LDA on rescaled PBEsol geometries predicts that the open step along [11$\bar{2}$] on the Ti-terminated (111) surface of cubic titanium mononitride [Fm$\bar{3}$m] (monolayer-high unreconstructed step from the (375) vicinal surface, terrace width 7.4 Å, most stable edge termination in PBEsol for μ midway between the elemental limits, lowest-coordinated edge atom Ti (CN 3), N excess of 1 per step period over bulk plus terraces) (remark: such dipoles came out smaller than the few measured ones) has a step dipole moment per period (positive if it lowers the work function) of 0.805 D.
PBEsol predicts that the [001] step on the (110) surface of cubic metallic rhodium [Fm$\bar{3}$m] (obtained from the unreconstructed stepped (650) surface with single-layer steps and 14.7 Å terraces) (remark: rough, as it depends on the slab's thickness; such dipoles came out smaller than the few measured ones) has a step dipole moment per period (positive if it lowers the work function) of 0.018 D.
PBEsol gives the [010] step on the (100) surface of cubic wolfram [Im$\bar{3}$m] (obtained from the unreconstructed stepped (701) surface with single-layer steps and 11.1 Å terraces) (remark: rough, as it depends on the slab's thickness; such dipoles came out smaller than the few measured ones) a step dipole moment per period (positive if it lowers the work function) of 0.029 D.
r2SCAN+rVV10 on rescaled PBEsol geometries gives the [011] step on the (100) surface of cubic platinum [Fm$\bar{3}$m] (obtained from the unreconstructed stepped (11 $\bar{1}$ 1) surface with single-layer steps and 15.2 Å terraces) (remark: rough, as it depends on the slab's thickness; such dipoles came out smaller than the few measured ones) a step dipole moment per period (positive if it lowers the work function) of 0.066 D.
PBEsol predicts that the [010] step on the (100) surface of cubic nickel [Fm$\bar{3}$m] (obtained from the unreconstructed stepped (401) surface with single-layer steps and 6.9 Å terraces) (remark: such dipoles came out smaller than the few measured ones) has a step dipole moment per period (positive if it lowers the work function) of 0.181 D.